lutetium platinum gallium antimonide Lu$_{2}$Pt$_{8}$GaSb [R3m, no. 160], at 20 GPa; SCAN (remark: doubtful: the average over energy may be far from the value at the Fermi level itself, and can even change the other way); density of states within about 0.4 eV of the Fermi energy 0.397 states/eV per atom
Ta2WMoSe8 [P3m1], +0.75% uniaxial strain along [11-20]; LDA; density of states within about 0.4 eV of the Fermi energy 0.358 states/eV per atom
NbMo3S7Se [Pm], +3% biaxial strain in the (001) plane; r2SCAN+rVV10; density of states within about 0.4 eV of the Fermi energy 0.262 states/eV per atom
CPb$_{3}$ [Pm, no. 6]; PBEsol; density of states within about 0.4 eV of the Fermi energy 0.386 states/eV per atom
tungsten tin selenide WSnSe$_{4}$ [Pmn2$_{1}$, no. 31], on the lattice of WSnS4; rev-vdW-DF2; density of states within about 0.4 eV of the Fermi energy 0.464 states/eV per atom
HfW2TiO8 [Pmmm], -1.6% biaxial strain in the (010) plane; r2SCAN; density of states within about 0.4 eV of the Fermi energy 0.552 states/eV per atom; elastic strain energy 11.34 meV/atom; mean in-plane stress σ$_{∥}$ (positive = tensile) -10.04 GPa
hafnium zirconium tantalum silicide Hf$_{4}$ZrTa$_{5}$Si$_{6}$ [P3, no. 143], +2.4% biaxial strain in the (0001) plane; PBEsol; density of states within about 0.4 eV of the Fermi energy 0.647 states/eV per atom; elastic strain energy 23.79 meV/atom; mean in-plane stress σ$_{∥}$ (positive = tensile) 9.054 GPa
spinel ZnNi$_{2}$O$_{4}$; RPBE; density of states within about 0.4 eV of the Fermi energy 0.509 states/eV per atom; spin polarization P close to the Fermi level 91.96 %; largest atomic spin magnetic moment 0.786 μB
HFeS2 [Cmcm]; PW91 (remark: doubtful); density of states within about 0.4 eV of the Fermi energy 0.658 states/eV per atom
molybdenum zirconium titanium silicide MoZr$_{2}$TiSi$_{8}$ [Amm2, no. 38], on the lattice of HfZr2TiSi8; LAK; density of states within about 0.4 eV of the Fermi energy 0.415 states/eV per atom
B4N3Sb [Amm2]; vdW-DF-cx; density of states within about 0.4 eV of the Fermi energy 0.108 states/eV per atom
Ru₂Cl₃Br₃ [Pm, no. 6], +0.5% biaxial strain in the (001) plane; r2SCAN+D3(BJ)-ATM (remark: doubtful); density of states within about 0.4 eV of the Fermi energy 0.563 states/eV per atom
ordered TiS$_{1.25}$Se$_{0.75}$ [P3m1, no. 156], P3m1 order with 30% unlike pairs; GFN1-xTB (tight binding) (remark: doubtful: it relaxed to a cell whose proportions differ from the given one's by over 8%); density of states within about 0.4 eV of the Fermi energy 0.810 states/eV per atom; ΔE relative to the P3m1 ordered structure (25% unlike pairs) -2.083 meV/atom
ordered HgMn$_{2}$Se$_{2.5}$Te$_{0.5}$ [P3m1, no. 156]; LDA; density of states within about 0.4 eV of the Fermi energy 0.207 states/eV per atom; spin polarization P close to the Fermi level -64.04 %; largest atomic spin magnetic moment 4.614 μB
Pd$_{6}$Si$_{2}$Ge [P$\bar{6}$2c, no. 190]; revTPSS; density of states within about 0.4 eV of the Fermi energy 0.206 states/eV per atom
Co3S4 [Fd-3m]; LDA; density of states within about 0.4 eV of the Fermi energy 0.647 states/eV per atom
Ba3TaSn2O9 [P4/mmm]; LAK; density of states within about 0.4 eV of the Fermi energy 0.078 states/eV per atom
tantalum tungsten sulfide TaWS$_{4}$ [P$\bar{3}$m1, no. 164]; r2SCAN; density of states within about 0.4 eV of the Fermi energy 0.312 states/eV per atom
zirconium tantalum carbide ZrTaC$_{2}$ [Pmm2, no. 25], -2.25% biaxial strain in the (001) plane, other dimensions held; LAK; density of states within about 0.4 eV of the Fermi energy 0.239 states/eV per atom
Re₂RuPtSi₂ [Pmn2₁], -0.8% biaxial strain in the (010) plane; PBEsol; density of states within about 0.4 eV of the Fermi energy 0.535 states/eV per atom
ordered Ba$_{0.75}$Sr$_{0.25}$CoO$_{3}$ [Pm, no. 6], spins ferromagnetic; r2SCAN; density of states within about 0.4 eV of the Fermi energy 0.370 states/eV per atom; spin polarization P close to the Fermi level -93.59 %; largest atomic spin magnetic moment 0.829 μB
ordered Zr$_{0.125}$Ti$_{0.875}$Si [Pmmm, no. 47], +2% uniaxial strain along [100], other dimensions held; PBEsol; density of states within about 0.4 eV of the Fermi energy 0.593 states/eV per atom; tension-positive uniaxial stress 3.296 GPa
ordered Sn$_{0.5}$Si$_{0.5}$Ge$_{4}$C [Cm, no. 8], -1.6% biaxial strain in the (010) plane; GFN1-xTB (tight binding); density of states within about 0.4 eV of the Fermi energy 0.347 states/eV per atom; elastic strain energy 4.155 meV/atom; mean in-plane stress σ$_{∥}$ (positive = tensile) -2.137 GPa
tin iron germanide SnFe$_{3}$Ge$_{2}$ [P$\bar{6}$m2, no. 187], no spin; LDA (remark: doubtful); density of states within about 0.4 eV of the Fermi energy 1.660 states/eV per atom
Lu2CoIn3 [P63/mmc], spins alternating (0001) planes; PBE; density of states within about 0.4 eV of the Fermi energy 0.682 states/eV per atom; largest atomic spin magnetic moment 0.000 μB
silver tin lead oxide Ag$_{5}$SnPbO$_{6}$ [P312, no. 149]; LDA; density of states within about 0.4 eV of the Fermi energy 0.124 states/eV per atom
aluminum vanadium oxide AlV$_{2}$O$_{4}$ [Fd$\bar{3}$m, no. 227], started as Fd-3m; r2SCAN; density of states within about 0.4 eV of the Fermi energy 0.433 states/eV per atom; spin polarization P close to the Fermi level 99.48 %; largest atomic spin magnetic moment 2.247 μB
Nb2W2Se5Te3 [P3m1]; r2SCAN; density of states within about 0.4 eV of the Fermi energy 0.401 states/eV per atom
lanthanum tungsten antimonide LaWSb$_{3}$ [Pbcm, no. 57]; PBE; density of states within about 0.4 eV of the Fermi energy 0.536 states/eV per atom
tungsten vanadium sulfide W$_{3}$VS$_{8}$ [Pmm2, no. 25], +0.8% uniaxial strain along [100]; LDA; density of states within about 0.4 eV of the Fermi energy 0.234 states/eV per atom
cobalt nickel silicide CoNi$_{3}$Si$_{8}$ [Pmmm, no. 47], at 15 GPa; LDA (remark: doubtful); density of states within about 0.4 eV of the Fermi energy 0.148 states/eV per atom
calcium titanium selenide CaTi$_{4}$Se$_{8}$ [R$\bar{3}$m, no. 166]; r2SCAN+rVV10 (remark: doubtful); density of states within about 0.4 eV of the Fermi energy 0.494 states/eV per atom